DFT results

* amorphous InGaZnO4 of low density (4.75 g/cm³), O atom (bonded to 1 In, 1 Ga and 2 Zn; 3.37 Å from the defect) at an O vacancy (charge +2; the missing O was bonded to 1 Ga and 2 Zn; nearest metals Ga at 2.5 Å, Zn at 2.8 Å, Zn at 2.9 Å, In at 3.0 Å and Ga at 3.7 Å): LAK on r²SCAN geometries (remark: such values missed their lab check; a learned potential made the glass) C_Q(¹⁷O) 2.85 MHz
* 2H-WS2:Br (P63/mmc, [Br] = 3.7×10²⁰ cm⁻³, 1% of S sites), layered bulk, neutral dopants in a periodic supercell, undoped r2SCAN+rVV10 lattice parameters, without SOC: r²SCAN on r²SCAN+rVV10 geometries (remark: not checked against measurements; its carriers are neither clearly free nor bound; the conduction band edge is ill-defined) doping-induced shift of the lowest level of the split conduction band edge -0.095 eV, unfolded spectral weight of the lowest component of the split conduction band minimum 68 %, change in energy on doping of the second-lowest level arising from the conduction band edge splitting 0.042 eV, spectral weight carried by the second-lowest level arising from the conduction-band-edge splitting 24 %
* wet-etch step in which HF in water breaks the Si-O bond of the SiO2 cluster model Si(OSiH3)(OH)2-OH, 3 extra explicit H2O, [etchant] = 1 M, associative alternative to the lowest pathway found: DLPNO-CCSD(T)/CBS//B3LYP-D4 plus ωB97M-V/SMD solvation (remark: this method missed its lab check) ΔG‡ at 25 °C (maximum rise in G from the reactants or any prior minimum) 72.1 kJ mol⁻¹
* electron-induced loss of a singly charged oxygen cation from gas-phase CoOI leaving neutral CoI and 2 free electrons: ωB97M-V//ωB97X-D3(BJ) (remark: not checked against measurements; unsure, as CCSD(T) disagrees) thermochemical threshold at 0 K 17.55 eV
* subsurface interstitial O under the Al-terminated γ-TiAl(110) surface, indices of the four-atom cell, the most weakly bound atom of an adsorbed layer of 4.4 O atoms/nm² (3 per cell), with the others left on the surface, most stable site 2.15 to 5 Å deep: RPBE on rescaled rev-vdW-DF2 geometries (remark: the same calculation in rev-vdW-DF2 missed its lab check on pure metals) E_rel with respect to O_ads 0.83 eV
* Si (elemental silicon), substitutional Pd atom (Pd_Si), charge +1, spin 1/2, about C3v symmetry, nucleus: Si with 3 Si at 2.34 to 2.38 Å and 1 Pd at 2.38 Å, 3.99 Å from the atom with the most spin, mean of 3 alike: HSE06 N↑ − N↓ in the atom's Voronoi cell 0.040 electrons, N_s↑ − N_s↓ in the atom's PAW sphere 0.001 electrons, l = 1 component of the spin population in the atom's PAW sphere 0.009 electrons, integrated d spin density inside the atomic PAW sphere 0.003 electrons
* InAs (indium(III) arsenide), substitutional Sn impurity at the As site (Sn_As): DD-RSH-CAM (remark: spin-orbit coupling matters here, and is left out; a charge may not be stable; this method missed its lab check) acceptor ionization energy (0/-1) 0.44 eV, (0/-1) defect level below the bottom of the conduction band 0.10 eV; vs observed: InAs (F-43m): defect level above the valence band = 0.01 eV (for Sn, acceptor); InAs (zincblende, F-43m): defect level above the valence band = 0.01 eV (for Sn, shallow acceptor)
* a 4-layer stack of MoS2 in AbA BaB AbA BaB stacking, sites lettered from the bottom, anions in capitals: r²SCAN+rVV10 (remark: not checked against measurements) E_VBM(Γ) − E_vac (top side) -5.558 eV, share of the VBM partial charge density in layer 1 from the bottom 10 %, share of the VBM partial charge density in layer 2 from the bottom 40 %, share of the VBM partial charge density in layer 3 from the bottom 40 %, share of the VBM partial charge density in layer 4 from the bottom 10 %, conduction band minimum at 0.53 of the way along Γ–K relative to the top vacuum level -4.407 eV
* aqueous cleavage of the Ge-O bond of Ge(OH)3-OSiH3 (a cluster model of SiGe's oxide) by HO2⁻ (keeping its O-O bond), 3 extra explicit H2O, [etchant] = 1 M, associative pathway: ωB97M-V/C-PCM//B3LYP-D4 (remark: this method missed its lab check) ΔG‡ at 25 °C (maximum rise in G from the reactants or any prior minimum) 49.4 kJ mol⁻¹, log10(k_Eyring/s⁻¹) per bond at 25 °C with 1 mol/L etchant 4.1
* bare (001) surface of monoclinic HfO2, etch step CCl4(g) → CCl3 (near the surface, with no covalent bond to it) + Cl (on 2 Hf), where the CCl3 is held as a cation (CCl4 breaking its C-Cl bond), A = 1.06 nm² per surface cell: r²SCAN+rVV10 (remark: the surface is metastable, as it has a lower form) ZPE correction to the activation energy from the adsorbed state -0.01 eV, ZPVE correction to the saddle-point energy relative to isolated reactants 0.01 eV, ΔZPE_ads (before reaction) 0.02 eV
* MoAl5 (P6322): RPBE//rev-vdW-DF2 Δ_fH at T = 298 K within the harmonic approximation -0.231 eV per atom
* Sr5Al9 (R-3m), r2SCAN-relaxed structure: PBEsol ρλ along the a axis at constant λ 18.2 ×10⁻¹⁶ Ω m², product of bulk resistivity and electron mean free path for current along c, with constant mean free path 66.4 ×10⁻¹⁶ Ω m², resistivity times electron mean free path (same λ for all states, from the directional mean of the conductivity) 24.0 ×10⁻¹⁶ Ω m²
* NiSi (nickel monosilicide) (Pnma), substitutional S impurity at the Si site (S_Si): r2SCAN (remark: not checked against measurements) formation energy relative to the most stable S site in the extreme Ni-rich limit, where a native defect has zero formation energy 0.00 eV, formation energy relative to the most stable S site in the extreme Si-rich limit, where a native defect has zero formation energy 0.48 eV, formation energy relative to the most stable S site, at the midpoint of the chemical potential range 0.00 eV
* gaseous Mo(iPrCp)H, name: hydrido(isopropylcyclopentadienyl)molybdenum: PBE0-D3(BJ)//ωB97X-D3(BJ) (remark: the singlet is spin-contaminated, so the true gap is probably about twice this; a ground state's spin is unsure) ΔE(triplet → singlet) excluding zero-point energy 0.23 eV
* Ni in place of one Si atom 3.1 Å below the Ni-terminated δ-Ni2Si(100) surface, axes b < a < c: r²SCAN+rVV10 on rescaled rev-vdW-DF2 geometries (remark: the same calculation in rev-vdW-DF2 missed its lab check on pure metals) ΔE_seg (this site minus the equivalent site at 3.5 Å depth) 0.30 eV
* slab model of the tetragonal Hf0.5Zr0.5O2 (112) surface (P42/nmc, free-standing, 8 cation layers), indexed using lattice parameters 3.6, 3.6 and 5.2 Å, alternating planes of hafnium and zirconium, uptake of 3 H2O per 37 Å² cell on each face: one-shot HSE06 on r²SCAN+rVV10 orbitals and geometries (remark: this method missed its lab check; it may have no barrier to the lower form; some molecules are loosely bound and turn easily; sensitive to the arrangement of H; only metastable; the k-mesh can miss a band edge) depth of the bulk valence band maximum below the average of the two surface vacuum levels 7.89 eV
* Mg in place of one Rh atom 3.3 Å below the Si-terminated MnP-type RhSi(011) surface, axes b < a < c: RPBE on rescaled rev-vdW-DF2 geometries (remark: the same calculation in rev-vdW-DF2 missed its lab check on pure metals) substitution energy E_sub (Mg on the Rh site, elemental solid reference states) 1.73 eV
* adsorbed HI on Sc–Si-terminated ScSi(010) (lattice constants ordered c < a < b): RPBE//rev-vdW-DF2 (remark: the same calculation in rev-vdW-DF2 missed its lab check on binding energies) harmonic Gibbs free energy of adsorption at 10 Pa and 200 °C 0.83 eV, harmonic Gibbs free energy of adsorption at 10 Pa and 300 °C 1.05 eV, harmonic Gibbs free energy of adsorption at 10 Pa and 400 °C 1.26 eV
* surface reaction CH3C(CH)CC(CH2)CH3* + O* ⟶ CH3C(CH)CC(CH)CH3* + OH* on the Ru(10-11) slab: rev-vdW-DF2 (remark: this method missed its lab check) activation energy relative to the separately adsorbed reactants 1.45 eV
* OH-terminated amorphous Al2O3 (7.2 OH nm⁻²), reaction Mo(C6H6)2 → Mo(C6H6)* + C6H6 at a full inhibitor layer of (dimethylamino)trimethylsilane (bound by SiMe3(NMe2) + H* → SiC3H9* + C2H7N; 2.7 per nm²), less one molecule per cell,, 1.11 nm² slab cell, gas phase at 10 Pa: transition-state theory on rev-vdW-DF2//r²SCAN+rVV10 (remark: not checked against measurements; a structure isn't fully relaxed; from a constrained structure, not a true saddle; one patch of a glass that a learned potential made; the slab has a lower form; the true top may be higher; with estimated vibrations) common logarithm of the net per-site reaction rate in s⁻¹ at 150 °C, competition from other reactions ignored -14.0, common logarithm of the net per-site reaction rate in s⁻¹ at 250 °C, competition from other reactions ignored -10.7, common logarithm of the net per-site reaction rate in s⁻¹ at 350 °C, competition from other reactions ignored -8.4
* anatase titania (I41/amd), P in an interstitial position (P_i), using elemental reference phases for the atomic chemical potentials: HSE06 (remark: a lower state may be missing; an unsure finite-size correction; not checked against measurements) energy of defect formation with the Fermi level at the gap centre -6.88 eV, ground-state defect charge for E_F − E_V = E_g/2 5 e, formation energy at the VBM for charge state +5 -16.09 eV
* polar o-phase (Pca21) ZrO2 (001) film with 6 layers of metal ions and vacuum on both sides, c as the polar axis, H⁺ adsorbed on the negative surface and O exchanged for N on the positive surface, 1 of each per cell of area 27 Å²: r²SCAN+rVV10 (remark: not checked against measurements; sensitive to the arrangement of H) E_vac(P+ face) − E_vac(P− face) 1.32 eV
* adsorbed CH3C(CH2)OH on Rh(211): r²SCAN+rVV10//rev-vdW-DF2 (remark: the same calculation in rev-vdW-DF2 missed its lab check on binding energies; the slab's lower magnetic state isn't used) harmonic Gibbs free energy of adsorption at 10 Pa and 200 °C -0.77 eV, harmonic Gibbs free energy of adsorption at 10 Pa and 300 °C -0.50 eV, harmonic Gibbs free energy of adsorption at 10 Pa and 400 °C -0.24 eV
* wurtzite ZnO co-doped with Li (8.33% of cation sites) and Ga (8.33% of cation sites), σ = 0, Zn40Li4Ga4O48 SQS (one configuration), homogeneous P reversal, wurtzite → h-BN-like → inverted wurtzite: LDA (remark: the same calculation in r2SCAN+rVV10 missed its lab check; real films switch at far lower fields) intrinsic switching field from the maximum slope of the energy path, forward 15.3 MV/cm, backward intrinsic coercive field (maximum-slope estimate from the switching path) 14.3 MV/cm